Calculated properties

Formula, Method, Remark, sum of migration energy along [12̄10] and any defect formation energy [eV], sum of migration energy along [101̄2̄] and any defect formation energy [eV], "Activation energy difference relative to bulk diffusion, along the easiest direction [eV]", "Effective boundary activation energy with segregation, Qgb + E_seg, minus the bulk activation energy (lowest-Q direction) [eV]"
Sn diffusion along the [12̄10] symmetric tilt boundary with a (101̄1) boundary plane in hcp Ru, r²SCAN, this method missed its lab check, 3.46, 4.15, -1.32, -1.55